MoGdO4F (P21/c) | HSE06 | calculated band gap: 5.32 eV
strontium manganese nitride Sr3MnN3 (Cmcm) | HSE06 | calculated band gap: 1.39 eV
lithium beryllium boride LiBeB14 (Imma) | HSE06 | calculated band gap: 0.00 eV
strontium aluminum fluoride SrAlF6 (R-3m) | HSE06 | calculated band gap: 0.00 eV
Co-Rh-Ir compound CoRh2Ir8 (C2/m) | r2SCAN | calculated band gap: 0.00 eV
plutonium magnesium hydride PuMg2H7 (P41212) | HSE06 | calculated band gap: 2.25 eV
YbPS3 (P21/c) | r2SCAN | calculated band gap: 0.70 eV
C13H17Cl2NO (P21) | HSE06 | calculated band gap: 5.09 eV
Ni2Fe3V(PO4)6 (R3) | HSE06 | calculated band gap: 2.58 eV
C8H9BrF3NO (P1) | HSE06 | calculated band gap: 5.27 eV
cobalt palladium telluride CoPd2Te4 (C2/m) | HSE06 | calculated band gap: 0.00 eV
CdCe2N2Se2 (P42/nmc) | HSE06 | calculated band gap: 1.91 eV
RbCd4As3 (R-3m) | r2SCAN+rVV10 | calculated band gap: 0.00 eV
lithium manganese ruthenium oxide LiMnRuO6 (C2) | HSE06 | calculated band gap: 1.58 eV
LaAuSn (P-6m2) | HSE06 | calculated band gap: 0.00 eV
WYSrBaO6 (P-1) | HSE06 | calculated band gap: 1.20 eV
C10H16Br2N2Ni (P-1) | HSE06 | calculated band gap: 3.84 eV
magnesium iron oxide Mg2FeO3 (P-1) | HSE06 | calculated band gap: 3.18 eV
barium phosphide Ba5P4 (Pnma) | HSE06 | calculated band gap: 1.56 eV
strontium calcium antimonide Sr2CaSb2 (P-3m1) | HSE06 | calculated band gap: 0.89 eV
rubidium zinc indium arsenide RbZnInAs2 (C2/m) | HSE06 | calculated band gap: 1.07 eV
BaMg2Bi2 (P-3m1) | HSE06 | calculated band gap: 1.12 eV
Ta2Pd9Ga (P4/mmm) | r2SCAN | calculated band gap: 0.00 eV
rubidium protactinium selenide Rb3PaSe8 (I-42m) | r2SCAN+rVV10 | calculated band gap: 1.43 eV
CsNiC2N2Cl (I4/mmm) | HSE06 | calculated band gap: 3.96 eV
Y-Zr-Pt compound YZr2Pt9 (P4/mmm) | r2SCAN | calculated band gap: 0.00 eV
C7H7CuNO6 (C2/c) | HSE06 | calculated band gap: 4.21 eV
Ti-Ni-Cu compound Ti2Ni3Cu3 (R32) | r2SCAN | calculated band gap: 0.00 eV
Rh-Ir-Ga compound Rh5IrGa6 (Immm) | r2SCAN | calculated band gap: 0.00 eV
cerium nickel boride CeNi12B6 (Cmc21) | r2SCAN | calculated band gap: 0.00 eV
rubidium thallium nickel fluoride Rb2TlNiF6 (R-3) | HSE06 | calculated band gap: 1.60 eV
cesium yttrium neptunium sulfide Cs2Y2NpS6 (C2/m) | HSE06 | calculated band gap: 3.04 eV